Calculated properties

* NiPt (Pm$\bar{3}$m): DFT (PBE) V/N 13 Å³ per atom